Simulation summary

When the reaction O-H* + Ni(dmap)2 → O-Ni(dmap)* + Hdmap (Ni(dmap)2 = bis(1-dimethylamino-2-propoxo)nickel) at a full inhibitor layer of (dimethylamino)trimethylsilane (bound by SiMe3(NMe2) + H* → SiC3H9* + C2H7N; 0.7 per nm²) on SiOCH model surface of methylated a-SiO2 (2.8 Si-CH3/nm², 1.4 OH/nm²) (1.45 nm² cell, gas at 10 Pa) is calculated with transition-state theory on r2SCAN+rVV10 (remark: not checked against measurements; one patch of a glass that a learned potential made; the slab may have a lower form; with estimated vibrations), the Arrhenius activation energy of desorption of the gaseous product (250 °C) is 0.89 eV, the log10 of the prefactor of desorption of the gaseous product in s⁻¹ (250 °C) is 19.4 and the log10 of the rate constant of desorption of the gaseous product in s⁻¹ (250 °C) is 10.9. We ran transition-state theory on rev-vdW-DF2//r2SCAN+rVV10 on the reaction C5H9O2* + H2 → tBuCOOH + H* at a full inhibitor layer of pivalic acid (bound by tBuCOOH → C5H9O2* + ½ H2; 3.8 per nm²) on bare Ru(0001) slab (1.57 nm² cell, gas at 10 Pa) (remark: r2SCAN+rVV10 missed its lab check on layers' densities and losses; a bond of the adsorbed molecule is much longer than in the gas; the loss may only thin the layer) and found that its log10 of the net rate per site in s⁻¹, ignoring competing reactions (150 °C) is 0.7, its log10 of the net rate per site in s⁻¹, ignoring competing reactions (250 °C) is 1.2, its log10 of the net rate per site in s⁻¹, ignoring competing reactions (350 °C) is 1.4 and its log10 of the net rate per site in s⁻¹, ignoring competing reactions (450 °C) is 1.6. When MoCl5 adsorbed on a full inhibitor layer of (dimethylamino)trimethylsilane (bound by SiMe3(NMe2) + F* → C2H6N* + SiC3H9F; 2.5 per nm²) on amorphous HfO2 with 6.7 F per nm² (1.19 nm² cell) is calculated with transition-state theory on rev-vdW-DF2//r2SCAN+rVV10 (remark: not checked against measurements; one patch of a glass that a learned potential made; the slab has a lower form; with estimated vibrations), the Arrhenius activation energy of molecular desorption (400 °C) is 0.64 eV, the log10 of the rate constant of molecular desorption in s⁻¹ (250 °C) is 10.3, the log10 of the rate constant of molecular desorption in s⁻¹ (400 °C) is 11.8 and the log10 of the rate constant of molecular desorption in s⁻¹ (550 °C) is 12.6. When the reaction Co(CO)3(NO) → Co(CO)2(NO)* + CO* at a full inhibitor layer of butanethiol (bound by BuSH → C4H9S* + ½ H2; 6.1 per nm²), less one molecule per cell, on bare Cu(111) slab (1.48 nm² cell) is calculated with rev-vdW-DF2//r2SCAN+rVV10 (remark: not checked against measurements; the inhibitors move aside, over an unknown barrier; the top may be a constrained point on the way into the layer), the transition-state energy (relative to the separated reactants) is 1.26 eV and the shift of the transition-state energy by the inhibitor (inhibited less uninhibited surface, each at its best site) is 1.68 eV.